Relaxed structures from a DFT study of the etch step *Ga + *NH + HF(g) + H2O(g) → *Ga-F + *NH-H + H2O(g) (HF splitting its H-F bond over Ga and NH, with H2O as the proton's relay) on GaN(10-10), with one NH2 on each top Ga and one H on each top N

They can include metastable forms, forms that only their symmetry keeps from distorting, and reference structures, such as a clean host or a free molecule. Many lattices were held, and may come from another functional. Learned potentials proposed many of the starting structures, and made any amorphous part.

A slab (1 F, 48 Ga, 39 H, 60 N and 1 O atoms), relaxed in r2SCAN+rVV10 with the first 72 atoms held:
149
Lattice="10.8451 0 0 -4.9375 9.0948 0 0 0 27.5" pbc="T T F"
H 2.153 0.94 6
H 4.947 2.454 6.001
H 7.739 3.969 6
H -0.313 5.485 6.001
H 2.476 7.003 6
H 5.271 8.517 6.001
H 4.32 0.944 6.148
H 7.113 2.458 6.148
H -0.94 3.975 6.149
H 1.854 5.49 6.149
H 4.644 7.007 6.148
H -3.407 8.523 6.148
N 1.445 0.383 6.471
N 4.237 1.899 6.471
N 7.03 3.414 6.471
N -1.023 4.93 6.472
N 1.769 6.446 6.472
N 4.561 7.962 6.471
H 8.385 1.216 7.479
H 0.332 2.733 7.479
H 3.125 4.248 7.479
H 5.918 5.764 7.479
H -2.135 7.279 7.479
H 0.656 8.796 7.479
Ga 1.394 0.711 8.309
Ga 4.186 2.227 8.309
Ga 6.979 3.743 8.309
Ga -1.074 5.258 8.309
Ga 1.718 6.775 8.31
Ga 4.51 8.29 8.309
N 8.537 0.934 8.448
N 0.484 2.45 8.448
N 3.276 3.966 8.448
N 6.068 5.481 8.448
N -1.985 6.997 8.448
N 0.807 8.513 8.448
Ga 6.809 0.778 9.312
N 3.084 0.95 9.274
Ga -1.244 2.294 9.312
N 5.876 2.466 9.274
Ga 1.548 3.81 9.312
N 8.668 3.982 9.274
Ga 4.341 5.326 9.312
N 0.615 5.498 9.275
Ga -3.712 6.841 9.312
N 3.407 7.013 9.274
Ga -0.92 8.357 9.312
N 6.199 8.529 9.274
N 7.122 0.198 11.127
Ga 2.79 1.514 11.105
N -0.93 1.714 11.127
Ga 5.582 3.03 11.106
N 1.862 3.23 11.127
Ga 8.374 4.546 11.106
N 4.654 4.745 11.127
Ga 0.321 6.062 11.106
N -3.399 6.261 11.127
Ga 3.113 7.577 11.106
N -0.607 7.777 11.128
Ga 5.905 9.093 11.105
Ga 5.421 0.001 12.048
N 1.697 0.198 12.031
Ga 8.213 1.517 12.047
N 4.489 1.714 12.031
Ga 0.16 3.033 12.048
N 7.282 3.229 12.032
Ga 2.952 4.549 12.048
N -0.771 4.745 12.031
Ga 5.745 6.064 12.048
N 2.021 6.261 12.031
Ga -2.309 7.58 12.048
N 4.813 7.777 12.031
Ga 1.398 0.763 13.865
N 8.517 0.958 13.883
Ga 4.185 2.275 13.869
N 0.464 2.473 13.882
Ga 6.975 3.789 13.866
N 3.254 3.986 13.882
Ga -1.072 5.306 13.867
N 6.046 5.503 13.881
Ga 1.715 6.823 13.86
N -2.006 7.018 13.881
Ga 4.51 8.338 13.866
N 0.786 8.537 13.879
Ga 6.815 0.76 14.808
N 3.093 0.96 14.801
Ga -1.234 2.274 14.809
N 5.886 2.475 14.797
Ga 1.558 3.784 14.816
N 8.677 3.986 14.791
Ga 4.345 5.302 14.808
N 0.63 5.502 14.787
Ga 7.138 6.821 14.803
N 3.415 7.017 14.779
Ga -0.914 8.34 14.805
N -4.629 8.538 14.784
Ga 0.002 0.024 16.603
N 7.108 0.202 16.638
Ga 2.782 1.528 16.632
N -0.926 1.719 16.647
Ga 5.568 3.049 16.621
Ga 8.364 4.558 16.608
N 4.64 4.746 16.644
Ga 0.321 6.098 16.602
N 7.432 6.249 16.64
Ga 3.09 7.599 16.594
N -0.615 7.784 16.628
N 1.852 3.224 16.656
N 4.822 7.76 17.433
N 1.718 0.162 17.504
N 4.508 1.694 17.509
N 7.304 3.192 17.503
N -0.757 4.745 17.465
N 2.038 6.244 17.497
Ga 8.24 1.453 17.605
Ga 0.158 3.017 17.622
Ga 2.953 4.519 17.618
Ga 5.741 6.046 17.582
Ga -2.294 7.531 17.596
Ga 0.49 9.058 17.619
H -0.894 5.074 18.423
H 1.847 6.644 18.428
H 4.627 8.114 18.373
H 1.558 0.407 18.49
H 4.332 2.064 18.451
H 7.128 3.509 18.459
N 0.804 8.369 19.34
N 8.581 0.835 19.37
N 3.319 3.893 19.366
N -1.916 6.995 19.367
N 0.112 2.73 19.472
N 5.802 5.703 19.451
H -2.246 6.072 19.628
H -0.004 7.787 19.587
H 2.602 3.232 19.658
H 5.313 4.844 19.7
H 7.723 0.612 19.866
H 9.071 1.585 19.865
H 0.59 1.924 19.869
H 6.731 5.662 19.855
H 0.396 3.543 20.008
H -2.303 7.647 20.047
H 3.302 4.627 20.069
H 0.866 9.065 20.079
H 4.615 8.666 20.2
H 5.345 7.195 20.265
F 1.394 0.206 20.411
H -4.439 8.745 20.573
O 5.278 8.104 20.698

A slab (1 F, 48 Ga, 39 H, 60 N and 1 O atoms), relaxed in r2SCAN+rVV10 with the first 72 atoms held:
149
Lattice="10.8451 0 0 -4.9375 9.0948 0 0 0 27.5" pbc="T T F"
H 2.153 0.94 6
H 4.947 2.454 6.001
H 7.739 3.969 6
H -0.313 5.485 6.001
H 2.476 7.003 6
H 5.271 8.517 6.001
H 4.32 0.944 6.148
H 7.113 2.458 6.148
H -0.94 3.975 6.149
H 1.854 5.49 6.149
H 4.644 7.007 6.148
H -3.407 8.523 6.148
N 1.445 0.383 6.471
N 4.237 1.899 6.471
N 7.03 3.414 6.471
N -1.023 4.93 6.472
N 1.769 6.446 6.472
N 4.561 7.962 6.471
H 8.385 1.216 7.479
H 0.332 2.733 7.479
H 3.125 4.248 7.479
H 5.918 5.764 7.479
H -2.135 7.279 7.479
H 0.656 8.796 7.479
Ga 1.394 0.711 8.309
Ga 4.186 2.227 8.309
Ga 6.979 3.743 8.309
Ga -1.074 5.258 8.309
Ga 1.718 6.775 8.31
Ga 4.51 8.29 8.309
N 8.537 0.934 8.448
N 0.484 2.45 8.448
N 3.276 3.966 8.448
N 6.068 5.481 8.448
N -1.985 6.997 8.448
N 0.807 8.513 8.448
Ga 6.809 0.778 9.312
N 3.084 0.95 9.274
Ga -1.244 2.294 9.312
N 5.876 2.466 9.274
Ga 1.548 3.81 9.312
N 8.668 3.982 9.274
Ga 4.341 5.326 9.312
N 0.615 5.498 9.275
Ga -3.712 6.841 9.312
N 3.407 7.013 9.274
Ga -0.92 8.357 9.312
N 6.199 8.529 9.274
N 7.122 0.198 11.127
Ga 2.79 1.514 11.105
N -0.93 1.714 11.127
Ga 5.582 3.03 11.106
N 1.862 3.23 11.127
Ga 8.374 4.546 11.106
N 4.654 4.745 11.127
Ga 0.321 6.062 11.106
N -3.399 6.261 11.127
Ga 3.113 7.577 11.106
N -0.607 7.777 11.128
Ga 5.905 9.093 11.105
Ga 5.421 0.001 12.048
N 1.697 0.198 12.031
Ga 8.213 1.517 12.047
N 4.489 1.714 12.031
Ga 0.16 3.033 12.048
N 7.282 3.229 12.032
Ga 2.952 4.549 12.048
N -0.771 4.745 12.031
Ga 5.745 6.064 12.048
N 2.021 6.261 12.031
Ga -2.309 7.58 12.048
N 4.813 7.777 12.031
Ga 1.689 6.817 13.836
Ga 1.399 0.749 13.877
N 8.512 0.964 13.882
Ga 4.184 2.274 13.863
N 0.465 2.464 13.882
Ga 6.982 3.804 13.861
N 3.256 3.991 13.88
Ga -1.078 5.311 13.866
N 6.049 5.515 13.881
N -2.005 7.026 13.889
Ga 4.51 8.357 13.855
N 0.79 8.539 13.89
Ga 6.806 0.789 14.813
N 3.107 0.949 14.782
Ga -1.237 2.279 14.812
N 5.884 2.491 14.777
Ga 1.56 3.778 14.813
N -2.164 3.99 14.781
Ga 4.359 5.297 14.81
N 0.631 5.499 14.785
Ga -3.699 6.818 14.842
N 3.422 7.018 14.764
Ga -0.905 8.327 14.85
N 6.189 8.524 14.803
Ga 2.796 7.592 16.437
Ga -0.002 0.036 16.609
Ga 2.822 1.509 16.611
N 9.906 1.706 16.647
Ga 5.592 3.063 16.602
N 1.874 3.206 16.638
Ga -2.46 4.581 16.607
N 4.649 4.769 16.64
Ga 0.287 6.056 16.619
N 7.101 0.229 16.659
N -3.391 6.273 16.663
N -0.59 7.764 16.677
N 1.715 0.162 17.427
N 4.546 1.727 17.482
N 7.307 3.223 17.471
N -0.732 4.683 17.473
N 2.06 6.214 17.479
Ga 8.224 1.517 17.614
Ga 0.197 2.983 17.616
Ga 2.969 4.497 17.6
Ga 5.826 5.939 17.658
Ga -2.236 7.571 17.756
Ga 0.371 9.041 17.837
N 5.118 7.809 17.895
H 4.169 7.855 18.272
H 1.575 0.53 18.369
H 4.334 2.078 18.421
H 7.125 3.594 18.415
H -0.975 5.096 18.396
H 1.832 6.702 18.383
H 5.653 8.123 18.741
F -1.244 8.966 19.118
N -2.076 6.484 19.289
N 1.328 8.231 19.273
N 0.422 2.409 19.417
N 3.282 3.908 19.366
N 6.035 5.178 19.369
N 8.535 1.332 19.458
H -2.82 5.838 19.531
H 2.772 3.064 19.61
H 5.241 4.565 19.571
H 2.129 8.788 19.555
H -0.545 2.322 19.757
H 9.024 0.545 19.868
H 0.622 0.726 20.049
H 0.853 3.143 19.973
H 7.769 1.592 20.068
H 3.071 4.593 20.086
H 6.07 5.864 20.119
H -1.733 6.963 20.111
H 0.704 8.174 20.072
O -4.413 8.842 20.233
H -3.51 8.499 20.301

A slab (1 F, 48 Ga, 39 H, 60 N and 1 O atoms), relaxed in r2SCAN+rVV10 with the first 72 atoms held:
149
Lattice="10.8451 0 0 -4.9375 9.0948 0 0 0 27.5" pbc="T T F"
H 2.153 0.94 6
H 4.947 2.454 6.001
H 7.739 3.969 6
H -0.313 5.485 6.001
H 2.476 7.003 6
H 5.271 8.517 6.001
H 4.32 0.944 6.148
H 7.113 2.458 6.148
H -0.94 3.975 6.149
H 1.854 5.49 6.149
H 4.644 7.007 6.148
H -3.407 8.523 6.148
N 1.445 0.383 6.471
N 4.237 1.899 6.471
N 7.03 3.414 6.471
N -1.023 4.93 6.472
N 1.769 6.446 6.472
N 4.561 7.962 6.471
H 8.385 1.216 7.479
H 0.332 2.733 7.479
H 3.125 4.248 7.479
H 5.918 5.764 7.479
H -2.135 7.279 7.479
H 0.656 8.796 7.479
Ga 1.394 0.711 8.309
Ga 4.186 2.227 8.309
Ga 6.979 3.743 8.309
Ga -1.074 5.258 8.309
Ga 1.718 6.775 8.31
Ga 4.51 8.29 8.309
N 8.537 0.934 8.448
N 0.484 2.45 8.448
N 3.276 3.966 8.448
N 6.068 5.481 8.448
N -1.985 6.997 8.448
N 0.807 8.513 8.448
Ga 6.809 0.778 9.312
N 3.084 0.95 9.274
Ga -1.244 2.294 9.312
N 5.876 2.466 9.274
Ga 1.548 3.81 9.312
N 8.668 3.982 9.274
Ga 4.341 5.326 9.312
N 0.615 5.498 9.275
Ga -3.712 6.841 9.312
N 3.407 7.013 9.274
Ga -0.92 8.357 9.312
N 6.199 8.529 9.274
N 7.122 0.198 11.127
Ga 2.79 1.514 11.105
N -0.93 1.714 11.127
Ga 5.582 3.03 11.106
N 1.862 3.23 11.127
Ga 8.374 4.546 11.106
N 4.654 4.745 11.127
Ga 0.321 6.062 11.106
N -3.399 6.261 11.127
Ga 3.113 7.577 11.106
N -0.607 7.777 11.128
Ga 5.905 9.093 11.105
Ga 5.421 0.001 12.048
N 1.697 0.198 12.031
Ga 8.213 1.517 12.047
N 4.489 1.714 12.031
Ga 0.16 3.033 12.048
N 7.282 3.229 12.032
Ga 2.952 4.549 12.048
N -0.771 4.745 12.031
Ga 5.745 6.064 12.048
N 2.021 6.261 12.031
Ga -2.309 7.58 12.048
N 4.813 7.777 12.031
Ga 1.389 0.758 13.865
N 8.52 0.959 13.882
Ga 4.184 2.274 13.866
N 0.464 2.473 13.882
Ga 6.977 3.793 13.859
N 3.255 3.988 13.882
Ga -1.074 5.305 13.867
N 6.047 5.506 13.878
Ga 1.718 6.823 13.865
N -2.003 7.02 13.881
Ga 4.507 8.339 13.87
N 0.79 8.537 13.881
Ga 6.821 0.761 14.807
N 3.089 0.951 14.786
Ga -1.233 2.274 14.814
N 5.89 2.474 14.778
Ga 1.558 3.785 14.812
N 8.676 3.984 14.786
Ga 4.348 5.309 14.808
N 0.629 5.502 14.793
Ga 7.137 6.827 14.804
N 3.413 7.022 14.797
Ga -0.91 8.337 14.805
N 6.206 8.54 14.799
Ga -0.007 0.015 16.629
N 7.125 0.21 16.643
Ga 2.767 1.524 16.607
Ga 5.577 3.064 16.591
N 1.853 3.227 16.648
Ga 8.347 4.568 16.599
N 4.655 4.759 16.636
Ga 0.321 6.08 16.61
N 7.439 6.27 16.627
Ga 3.104 7.601 16.62
N -0.59 7.783 16.643
N -0.922 1.722 16.654
N 4.501 1.7 17.435
N 1.717 0.159 17.505
N 7.288 3.209 17.498
N -0.779 4.738 17.463
N 2.043 6.221 17.507
N 4.817 7.758 17.503
Ga 8.239 1.5 17.615
Ga 0.173 3.031 17.623
Ga 2.99 4.486 17.61
Ga 5.767 6.044 17.614
Ga -2.276 7.537 17.597
Ga 0.499 9.093 17.585
H 4.308 2.063 18.372
H 7.062 3.574 18.433
H -0.984 5.032 18.42
H 4.606 8.104 18.446
H 1.59 0.422 18.491
H 1.873 6.544 18.462
N 8.561 0.858 19.365
N 3.36 3.856 19.364
N 6.124 5.441 19.36
N -2.031 6.904 19.361
N 0.443 2.933 19.473
N 0.747 8.844 19.454
H 7.076 5.736 19.599
H -1.071 6.713 19.628
H 9.509 1.092 19.657
H 1.733 8.807 19.708
H 4.103 4.394 19.803
H 0.294 8.027 19.848
H 0.851 2.092 19.875
H 2.504 3.923 19.916
H -0.396 3.141 20.005
H -2.395 7.563 20.047
H 7.96 1.28 20.069
H 5.534 5.875 20.067
H 3.802 2.315 20.195
H 4.637 0.907 20.263
F 1.785 0.418 20.406
H 2.743 0.856 20.562
O 3.899 1.449 20.687

A slab (1 F, 48 Ga, 39 H, 60 N and 1 O atoms), relaxed in r2SCAN+rVV10 with the first 72 atoms held:
149
Lattice="10.8451 0 0 -4.9375 9.0948 0 0 0 27.5" pbc="T T F"
H 2.153 0.94 6
H 4.947 2.454 6.001
H 7.739 3.969 6
H -0.313 5.485 6.001
H 2.476 7.003 6
H 5.271 8.517 6.001
H 4.32 0.944 6.148
H 7.113 2.458 6.148
H -0.94 3.975 6.149
H 1.854 5.49 6.149
H 4.644 7.007 6.148
H -3.407 8.523 6.148
N 1.445 0.383 6.471
N 4.237 1.899 6.471
N 7.03 3.414 6.471
N -1.023 4.93 6.472
N 1.769 6.446 6.472
N 4.561 7.962 6.471
H 8.385 1.216 7.479
H 0.332 2.733 7.479
H 3.125 4.248 7.479
H 5.918 5.764 7.479
H -2.135 7.279 7.479
H 0.656 8.796 7.479
Ga 1.394 0.711 8.309
Ga 4.186 2.227 8.309
Ga 6.979 3.743 8.309
Ga -1.074 5.258 8.309
Ga 1.718 6.775 8.31
Ga 4.51 8.29 8.309
N 8.537 0.934 8.448
N 0.484 2.45 8.448
N 3.276 3.966 8.448
N 6.068 5.481 8.448
N -1.985 6.997 8.448
N 0.807 8.513 8.448
Ga 6.809 0.778 9.312
N 3.084 0.95 9.274
Ga -1.244 2.294 9.312
N 5.876 2.466 9.274
Ga 1.548 3.81 9.312
N 8.668 3.982 9.274
Ga 4.341 5.326 9.312
N 0.615 5.498 9.275
Ga -3.712 6.841 9.312
N 3.407 7.013 9.274
Ga -0.92 8.357 9.312
N 6.199 8.529 9.274
N 7.122 0.198 11.127
Ga 2.79 1.514 11.105
N -0.93 1.714 11.127
Ga 5.582 3.03 11.106
N 1.862 3.23 11.127
Ga 8.374 4.546 11.106
N 4.654 4.745 11.127
Ga 0.321 6.062 11.106
N -3.399 6.261 11.127
Ga 3.113 7.577 11.106
N -0.607 7.777 11.128
Ga 5.905 9.093 11.105
Ga 5.421 0.001 12.048
N 1.697 0.198 12.031
Ga 8.213 1.517 12.047
N 4.489 1.714 12.031
Ga 0.16 3.033 12.048
N 7.282 3.229 12.032
Ga 2.952 4.549 12.048
N -0.771 4.745 12.031
Ga 5.745 6.064 12.048
N 2.021 6.261 12.031
Ga -2.309 7.58 12.048
N 4.813 7.777 12.031
Ga 1.388 0.757 13.864
N 8.519 0.957 13.881
Ga 4.183 2.274 13.864
N 0.464 2.473 13.882
Ga 6.978 3.792 13.86
N 3.254 3.988 13.882
Ga -1.074 5.306 13.866
N 6.047 5.505 13.879
Ga 1.718 6.823 13.866
N -2.004 7.02 13.881
Ga 4.509 8.338 13.87
N 0.788 8.536 13.881
Ga 6.821 0.757 14.806
N 3.089 0.952 14.785
Ga -1.233 2.273 14.812
N 5.889 2.471 14.778
Ga 1.557 3.785 14.813
N 8.678 3.985 14.783
Ga 4.347 5.309 14.806
N 0.628 5.502 14.794
Ga 7.136 6.827 14.806
N 3.414 7.022 14.796
Ga -0.912 8.336 14.807
N 6.206 8.54 14.799
Ga 10.838 0.009 16.632
N 7.124 0.206 16.641
Ga 2.764 1.522 16.603
N -0.923 1.716 16.649
Ga 5.571 3.058 16.589
Ga 8.349 4.574 16.594
N 4.647 4.749 16.634
Ga 0.318 6.083 16.61
N 7.438 6.271 16.629
Ga 3.113 7.601 16.621
N -0.596 7.783 16.646
N 1.852 3.226 16.651
N 4.494 1.7 17.44
N 1.717 0.162 17.505
N 7.292 3.203 17.478
N -0.778 4.735 17.469
N 2.04 6.231 17.498
N 4.831 7.744 17.499
Ga 8.241 1.491 17.609
Ga 0.168 3.022 17.618
Ga 2.981 4.498 17.606
Ga 5.763 6.016 17.62
Ga -2.282 7.537 17.605
Ga 0.5 9.09 17.587
H 4.31 2.039 18.386
H 7.11 3.577 18.414
H -0.984 5.03 18.425
H 1.605 0.435 18.49
H 1.876 6.546 18.457
H 4.629 8.058 18.455
N 8.544 0.867 19.363
N 3.282 3.955 19.406
N 5.976 5.542 19.407
N -2.074 6.933 19.379
N 0.439 2.88 19.465
N 0.748 8.875 19.457
H 9.478 1.119 19.678
H 5.671 4.63 19.722
H -1.128 6.694 19.655
H 1.726 8.749 19.715
H 2.342 3.775 19.78
H 6.899 5.754 19.779
H 0.839 2.035 19.865
H 3.672 4.731 19.94
H 0.209 8.126 19.877
H -0.374 3.126 20.019
H 7.911 1.256 20.057
H -2.401 7.626 20.05
H 3.933 2.5 20.234
H 4.762 1.069 20.276
F 1.968 0.537 20.406
H 2.896 1.009 20.582
O 4.055 1.631 20.72

A slab (1 F, 48 Ga, 37 H and 60 N atoms), relaxed in r2SCAN+rVV10 with the first 72 atoms held:
146
Lattice="10.8451 0 0 -4.9375 9.0948 0 0 0 27.5" pbc="T T F"
H 2.153 0.94 6
H 4.947 2.454 6.001
H 7.739 3.969 6
H -0.313 5.485 6.001
H 2.476 7.003 6
H 5.271 8.517 6.001
H 4.32 0.944 6.148
H 7.113 2.458 6.148
H -0.94 3.975 6.149
H 1.854 5.49 6.149
H 4.644 7.007 6.148
H -3.407 8.523 6.148
N 1.445 0.383 6.471
N 4.237 1.899 6.471
N 7.03 3.414 6.471
N -1.023 4.93 6.472
N 1.769 6.446 6.472
N 4.561 7.962 6.471
H 8.385 1.216 7.479
H 0.332 2.733 7.479
H 3.125 4.248 7.479
H 5.918 5.764 7.479
H -2.135 7.279 7.479
H 0.656 8.796 7.479
Ga 1.394 0.711 8.309
Ga 4.186 2.227 8.309
Ga 6.979 3.743 8.309
Ga -1.074 5.258 8.309
Ga 1.718 6.775 8.31
Ga 4.51 8.29 8.309
N 8.537 0.934 8.448
N 0.484 2.45 8.448
N 3.276 3.966 8.448
N 6.068 5.481 8.448
N -1.985 6.997 8.448
N 0.807 8.513 8.448
Ga 6.809 0.778 9.312
N 3.084 0.95 9.274
Ga -1.244 2.294 9.312
N 5.876 2.466 9.274
Ga 1.548 3.81 9.312
N 8.668 3.982 9.274
Ga 4.341 5.326 9.312
N 0.615 5.498 9.275
Ga -3.712 6.841 9.312
N 3.407 7.013 9.274
Ga -0.92 8.357 9.312
N 6.199 8.529 9.274
N 7.122 0.198 11.127
Ga 2.79 1.514 11.105
N -0.93 1.714 11.127
Ga 5.582 3.03 11.106
N 1.862 3.23 11.127
Ga 8.374 4.546 11.106
N 4.654 4.745 11.127
Ga 0.321 6.062 11.106
N -3.399 6.261 11.127
Ga 3.113 7.577 11.106
N -0.607 7.777 11.128
Ga 5.905 9.093 11.105
Ga 5.421 0.001 12.048
N 1.697 0.198 12.031
Ga 8.213 1.517 12.047
N 4.489 1.714 12.031
Ga 0.16 3.033 12.048
N 7.282 3.229 12.032
Ga 2.952 4.549 12.048
N -0.771 4.745 12.031
Ga 5.745 6.064 12.048
N 2.021 6.261 12.031
Ga -2.309 7.58 12.048
N 4.813 7.777 12.031
Ga 1.395 0.752 13.872
N 8.506 0.942 13.869
Ga 4.189 2.263 13.868
N 0.464 2.466 13.873
Ga 6.958 3.796 13.856
N 3.273 3.983 13.869
Ga -1.079 5.314 13.856
N 6.056 5.523 13.9
Ga 1.723 6.839 13.854
N -2.01 7.024 13.895
Ga 4.511 8.33 13.867
N 0.765 8.534 13.897
N 0.641 5.506 14.739
Ga 6.811 0.751 14.814
N 3.095 0.941 14.807
Ga 9.589 2.275 14.77
N 5.885 2.47 14.793
Ga 1.566 3.795 14.77
N 8.662 3.991 14.751
Ga 4.35 5.305 14.813
N 3.418 7.021 14.797
N 6.211 8.533 14.805
Ga -3.687 6.832 14.862
Ga -0.926 8.312 14.865
Ga 10.768 0.026 16.599
N 7.098 0.195 16.643
Ga 2.792 1.581 16.597
N 9.853 1.718 16.588
Ga 5.564 3.042 16.617
N 1.865 3.268 16.595
Ga 8.352 4.534 16.567
N 4.651 4.745 16.641
Ga 0.381 6.051 16.557
Ga 3.1 7.602 16.621
N -3.376 6.286 16.723
N -0.605 7.718 16.711
N -0.736 4.702 17.346
N 4.502 1.676 17.502
Ga 0.143 3.014 17.492
N 7.288 3.212 17.493
N 2.055 6.235 17.498
N 4.828 7.745 17.509
N 1.486 0.546 17.586
Ga 8.2 1.49 17.598
Ga 2.961 4.516 17.609
Ga 5.753 6.016 17.632
Ga 0.484 9.04 17.656
Ga -1.997 7.053 17.923
H -2.938 9 18.203
H 1.19 1.2 18.346
H -0.888 4.966 18.346
H 4.309 2.034 18.445
H 7.089 3.606 18.422
H 1.841 6.63 18.425
H 4.668 8.118 18.451
F -1.869 8.505 19.153
N 8.596 0.893 19.347
N 0.384 2.512 19.3
N 3.248 3.844 19.349
N 6.008 5.293 19.355
N -1.834 5.918 19.446
N 0.983 8.402 19.372
H -2.667 5.335 19.547
H 8.007 0.104 19.606
H -0.353 1.879 19.612
H 2.536 3.15 19.582
H 5.229 4.691 19.619
H 0.159 7.974 19.788
H 0.409 3.295 19.945
H 6.119 0.088 19.994
H 8.448 1.6 20.062
H 3.18 4.557 20.071
H 6.142 5.968 20.101
H -1.8 6.506 20.273

A slab (1 F, 48 Ga, 37 H and 60 N atoms), relaxed in r2SCAN+rVV10 with the first 72 atoms held:
146
Lattice="10.8451 0 0 -4.9375 9.0948 0 0 0 27.5" pbc="T T F"
H 2.153 0.94 6
H 4.947 2.454 6.001
H 7.739 3.969 6
H -0.313 5.485 6.001
H 2.476 7.003 6
H 5.271 8.517 6.001
H 4.32 0.944 6.148
H 7.113 2.458 6.148
H -0.94 3.975 6.149
H 1.854 5.49 6.149
H 4.644 7.007 6.148
H -3.407 8.523 6.148
N 1.445 0.383 6.471
N 4.237 1.899 6.471
N 7.03 3.414 6.471
N -1.023 4.93 6.472
N 1.769 6.446 6.472
N 4.561 7.962 6.471
H 8.385 1.216 7.479
H 0.332 2.733 7.479
H 3.125 4.248 7.479
H 5.918 5.764 7.479
H -2.135 7.279 7.479
H 0.656 8.796 7.479
Ga 1.394 0.711 8.309
Ga 4.186 2.227 8.309
Ga 6.979 3.743 8.309
Ga -1.074 5.258 8.309
Ga 1.718 6.775 8.31
Ga 4.51 8.29 8.309
N 8.537 0.934 8.448
N 0.484 2.45 8.448
N 3.276 3.966 8.448
N 6.068 5.481 8.448
N -1.985 6.997 8.448
N 0.807 8.513 8.448
Ga 6.809 0.778 9.312
N 3.084 0.95 9.274
Ga -1.244 2.294 9.312
N 5.876 2.466 9.274
Ga 1.548 3.81 9.312
N 8.668 3.982 9.274
Ga 4.341 5.326 9.312
N 0.615 5.498 9.275
Ga -3.712 6.841 9.312
N 3.407 7.013 9.274
Ga -0.92 8.357 9.312
N 6.199 8.529 9.274
N 7.122 0.198 11.127
Ga 2.79 1.514 11.105
N -0.93 1.714 11.127
Ga 5.582 3.03 11.106
N 1.862 3.23 11.127
Ga 8.374 4.546 11.106
N 4.654 4.745 11.127
Ga 0.321 6.062 11.106
N -3.399 6.261 11.127
Ga 3.113 7.577 11.106
N -0.607 7.777 11.128
Ga 5.905 9.093 11.105
Ga 5.421 0.001 12.048
N 1.697 0.198 12.031
Ga 8.213 1.517 12.047
N 4.489 1.714 12.031
Ga 0.16 3.033 12.048
N 7.282 3.229 12.032
Ga 2.952 4.549 12.048
N -0.771 4.745 12.031
Ga 5.745 6.064 12.048
N 2.021 6.261 12.031
Ga -2.309 7.58 12.048
N 4.813 7.777 12.031
Ga 1.397 0.752 13.871
N 8.507 0.934 13.869
Ga 4.189 2.27 13.865
N 0.467 2.467 13.873
Ga 6.957 3.794 13.851
N 3.267 3.989 13.872
Ga -1.078 5.314 13.856
N 6.055 5.521 13.896
Ga 1.722 6.841 13.858
N -2.008 7.023 13.893
Ga 4.52 8.327 13.873
N 0.763 8.536 13.901
N 8.67 3.974 14.726
Ga 6.812 0.751 14.816
N 3.095 0.949 14.799
Ga 9.593 2.265 14.765
N 5.886 2.471 14.79
Ga 1.56 3.803 14.778
Ga 4.352 5.308 14.817
N 0.633 5.519 14.758
N 3.418 7.023 14.8
N -4.623 8.532 14.818
Ga -3.682 6.82 14.862
Ga -0.935 8.321 14.863
Ga 8.349 4.487 16.542
Ga 10.789 0.043 16.615
Ga 2.809 1.587 16.589
N 9.85 1.716 16.589
Ga 5.571 3.064 16.612
N 1.86 3.264 16.598
N 4.648 4.761 16.644
Ga 0.346 6.072 16.575
Ga 3.118 7.597 16.627
N 7.099 0.182 16.652
N -3.364 6.215 16.691
N -0.657 7.757 16.732
N -0.755 4.691 17.341
N 4.505 1.705 17.486
Ga 0.141 3.012 17.494
N 7.292 3.188 17.487
N 2.037 6.249 17.505
N 4.848 7.745 17.509
N 1.538 0.566 17.609
Ga 8.2 1.482 17.607
Ga 2.961 4.521 17.603
Ga 0.478 9.072 17.628
Ga 5.785 6.018 17.661
Ga -2.068 7.006 17.918
H -3.183 8.865 18.22
H -0.924 4.946 18.339
H 1.26 1.229 18.367
H 4.317 2.078 18.426
H 7.094 3.638 18.399
H 1.836 6.617 18.442
H 4.725 8.104 18.46
F -3.418 7.632 19.117
N 0.383 2.522 19.307
N 3.224 3.836 19.34
N 6.075 5.17 19.308
N 8.609 0.898 19.359
N -1.22 6.257 19.449
N 0.81 8.596 19.431
H 8.093 0.068 19.634
H -0.334 1.86 19.604
H 2.457 3.213 19.595
H 5.3 4.599 19.632
H -0.254 6.53 19.598
H 6.197 0.276 19.913
H 0.349 3.31 19.948
H -0.064 8.444 19.928
H 6.375 5.792 20.048
H 8.42 1.595 20.075
H 3.271 4.543 20.068
H -1.744 6.498 20.283
